{"formula": "the gas-phase dissociative electron attachment e⁻ + GaMeF → GaF + CH3⁻", "xc": "CCSD(T)//ωB97X-D3(BJ)", "remark": "not checked against measurements", "thermochemical threshold energy at 0 K [eV]": 0.63}
{"formula": "N adatom on Ir(111) already carrying 3.9 NH species/nm²", "case": "surface cell area 1.03 nm²", "xc": "optB88-vdW//rev-vdW-DF2", "remark": "the same calculation in rev-vdW-DF2 missed its lab check on clean surfaces; the layer rearranges into a lower form than its reference; the search may have missed a lower arrangement of the layer", "formation energy (against NH3(g) and H2(g)) [eV]": 0.78, "change in adsorption energy from the clean surface (positive if weaker) [eV]": 0.27}
{"formula": "Si3N4", "sg": "P63/m", "case": "β-Si3N4-type structure, in compression along [0001], other stresses relaxed", "xc": "RPBE", "remark": "not checked against measurements; in r2SCAN an instability sets in before the peak", "ideal compressive strength (first peak of the true stress) [GPa]": 228.6, "engineering compressive strain at the peak stress [%]": 25}
{"formula": "SnF4(001)", "case": "reaction Sn* + 4 F* + 3 HCl(g) → Sn vacancy + SnFCl3(g) + 3 HF(g) at a top Sn atom (originally bonded to 6 F), 1.65 nm² cell", "xc": "HSE06-D3(BJ)//r2SCAN+rVV10", "remark": "r2SCAN+rVV10 missed its lab check on which materials etch", "overall reaction energy per atom removed [eV]": 2.64}
{"formula": "B4C", "sg": "Cm", "case": "interstitial P atom", "xc": "r2SCAN with HSE06 band edges", "remark": "a lower state may be missing; an unsure finite-size correction; the host's gap may be too narrow", "transition level above valence band (+3/+2) [eV]": 0.50, "transition level below conduction band (+3/+2) [eV]": 3.29}
{"formula": "clean Si(001)-2×1 at an in-plane strain of −3.0%", "case": "reaction Si2H6(g) → SiH3* + SiH3* (dissociative adsorption; the two halves go to facing atoms of two dimer rows) at whichever two nearby dimer atoms give the lowest path (bare Si and bare Si), 2.22 nm² surface cell", "xc": "HSE06-D3(BJ)//r2SCAN+rVV10", "remark": "not checked against measurements; a state with two lone dangling bonds may have a lower, spin-polarized form", "reaction energy (from the separated reactants to the product) [eV]": -2.20}
{"formula": "amorphous In-Zn-O with In:Zn = 1:2", "case": "O atom (bonded to 1 In and 3 Zn; 3.42 Å from the defect) at interstitial H (charge -1; as H on metal; nearest metals Zn at 1.6 Å, In at 2.0 Å, Zn at 2.3 Å, Zn at 2.8 Å and In at 3.3 Å)", "xc": "r²SCAN", "remark": "such values missed their lab check; a learned potential made the glass; usually not the lowest form at this charge", "quadrupole coupling C_Q of ¹⁷O [MHz]": -2.44, "field-gradient asymmetry η": 0.50}
{"formula": "reaction CH3C(N)NC(CH2)CHO* + O* → CH3C(N)NC(CH2)CO* + OH* on the Cu(111) surface", "xc": "rev-vdW-DF2", "C-H distance in the transition state (breaking bond) [Å]": 1.36, "H-O distance in the transition state (forming bond) [Å]": 1.30, "magnitude of the transition state's imaginary frequency (rigid slab) [cm-1]": 1410, "net Bader charge on the adsorbate in the transition state [e]": -1.92, "zero-point correction to the forward barrier [eV]": -0.14}
{"formula": "reaction CH2C(C)CH* + O* → CHC(C)CH* + OH* on the Mo(111) surface", "xc": "RPBE//rev-vdW-DF2", "remark": "not checked against measurements", "reaction energy (each species adsorbed separately) [eV]": 0.25}
{"formula": "amorphous multicomponent oxide with In, Ga and Zn cations in a mole ratio of 3:1:2", "case": "In atom (bonded to 4 O; to 5 O without the defect; 3.52 Å from the defect) at an O vacancy (charge +2; the missing O was bonded to 2 In and 1 Ga; nearest metals Ga at 2.4 Å, In at 2.6 Å, Ga at 3.2 Å, In at 3.3 Å and Zn at 3.4 Å)", "xc": "HSE06 on r2SCAN geometries", "remark": "such values missed their lab check, which had only other elements; a learned potential made the glass", "quadrupole coupling C_Q of ¹¹⁵In [MHz]": -312}
{"formula": "chlorine substituting for oxygen in amorphous InGaZnO4 generated with a cooling rate of 3 K/ps", "case": "at the oxygen site whose three bonds to gallium measured 1.89, 1.89 and 1.92 Å before defect formation", "xc": "HISS", "remark": "a learned potential made the glass; not checked against measurements; one site in one model; includes a lasting rearrangement of the glass", "transition level below conduction band (+1/-1) [eV]": -0.48}
{"formula": "rutile SnO2", "sg": "P42/mnm", "case": "Br on O's site", "xc": "r2SCAN with HSE06 band edges", "remark": "a further charge may be stable; this method missed its lab check", "highest stable charge [e]": 1, "lowest stable charge [e]": 0.00}
{"formula": "homogeneous gas-phase ligand-transfer reaction AlH(CH3)2 + SiH3N(CH3)2 → AlH(N(CH3)2)(CH3) + SiH3CH3", "xc": "PBE0-D3(BJ)//ωB97X-D3(BJ)", "remark": "not checked against measurements", "reaction enthalpy at 298 K [kJ/mol]": -50.7}
{"formula": "gas-phase dissociative ionization e⁻ + ZnH(SMe) → Zn(SMe)⁺ + H + 2 e⁻", "xc": "ωB97M-V//ωB97X-D3(BJ)", "remark": "not checked against measurements", "thermochemical threshold energy at 0 K [eV]": 11.11}
{"formula": "HfF4(100) slab with one more HfF4 unit", "case": "reaction Hf* + 4 F* + 4 Hacac(g) → Hf(acac)4(g) + 4 HF(g) at the added Hf atom (originally bonded to 6 F), 1.52 nm² surface cell", "xc": "rev-vdW-DF2//r2SCAN+rVV10", "remark": "r2SCAN+rVV10 missed its lab check on which materials etch", "overall reaction energy per atom removed [eV]": 1.74}
{"formula": "4H-SiC", "sg": "P63mc", "case": "Si on C's site next to a vacancy of C, 4H polytype, charge +1, spin 1/2, on the quasi-cubic site of C and the quasi-cubic site of C, about C1 symmetry, nucleus: C with 4 Si at 1.86 to 1.90 Å, 3.78 Å from the atom with the most spin", "xc": "r2SCAN on HSE06 geometries", "net spin on the atom (in its Voronoi cell) [electrons]": 0.048}
{"formula": "Nb on Pt's site in free-standing monolayer 1T-PtSe2", "xc": "rev-vdW-DF2", "remark": "not checked against measurements", "formation energy when neutral (from bcc Nb and fcc Pt) [eV]": -0.51}
{"formula": "amorphous In-Ga-O with In:Ga = 1:5", "case": "O atom (bonded to 1 In and 2 Ga at 1.84 to 2.10 Å) (the lower in coupling of 2 such), melt-quench model no. 2, without defects", "xc": "LAK on r2SCAN geometries", "remark": "such values missed their lab check; a learned potential made the glass", "quadrupole coupling C_Q of ¹⁷O [MHz]": 2.73}
{"formula": "orthorhombic Hf0.5Zr0.5O2 between TiN(111) electrodes with 5.6 more O per nm²", "case": "model's only O atom bonded to two Zr and one Ti in the orthorhombic Hf0.5Zr0.5O2 in a stack", "xc": "PBEsol on r2SCAN geometries", "remark": "atoms' shifts narrowly missed their lab check; one small model of the interface; the oxide has a head-to-head domain wall; the shift's zero is unsure by a few tenths of an eV", "initial-state O 1s binding-energy shift (relative to the mean line 3 to 5.5 Å from the metal in the orthorhombic Hf0.5Zr0.5O2) [eV]": -1.01}
{"formula": "Pmmn Cu3Al(100) with a flat, clean surface", "case": "primitive surface cell, with the a axis shorter than b", "xc": "PBEsol + Boltzmann transport", "remark": "the same calculation in r2SCAN missed its lab check on pure metals", "diffuseness 1 - p of electron scattering (share of drift momentum lost, 0 if specular)": 0.111, "added resistivity times thickness per surface of a thick film (averaged over current directions) [μΩ cm nm]": 1.78, "added resistivity times thickness per surface of a thick film (current along [001]) [μΩ cm nm]": 1.40, "added resistivity times thickness per surface of a thick film (current along [010]) [μΩ cm nm]": 2.17, "diffuseness 1 - p of electron scattering (share of drift momentum lost, 0 if specular) (before relaxation)": 0.107, "added resistivity times thickness per surface of a thick film (if it were fully diffuse) [μΩ cm nm]": 16.14}
{"formula": "gas-phase reaction Al(CH3)3 + N2H4 → Al(NH2NH)(CH3)2 + CH4", "xc": "PBE0-D3(BJ)//ωB97X-D3(BJ)", "remark": "the same calculation in ωB97M-V missed its lab check on activation energies", "activation enthalpy at 298 K (from separated reactants, singlet path) [kJ/mol]": 3.4}
{"formula": "CdTe", "sg": "F-43m", "case": "interstitial Cl at the Cd core of the 30° Shockley partial, Burgers vector 1/6⟨112⟩, line along ⟨110⟩, glide plane (111), core structure: glide set, unreconstructed, one defect per 18.5 Å of line", "xc": "r²SCAN", "distance from Cl to its nearest atom (in the bulk, charge -1) [Å]": 2.73, "Löwdin charge of Cl (in the bulk, charge -1) [e]": -0.70}
{"formula": "gaseous PtBr2(CO)⁻", "case": "doublet, anion of: dibromo(carbonyl)platinum", "xc": "ωB97X-D3(BJ)", "zero-point energy [eV]": 0.259, "lowest harmonic wavenumber [cm-1]": 54, "highest harmonic wavenumber [cm-1]": 2096}
{"formula": "C-type Y2O3", "case": "Hf atom occupying an Y lattice site, ground-state configuration in each charge state", "xc": "DD-r2SCAN", "remark": "its two charges lie on unlike sites or axes; not checked against measurements", "transition level above valence band (+1/0) [eV]": 5.95, "pressure coefficient of the transition level's height above the valence band (+1/0) [meV/GPa]": 18, "pressure coefficient of the transition level's depth below the conduction band (+1/0) [meV/GPa]": 11}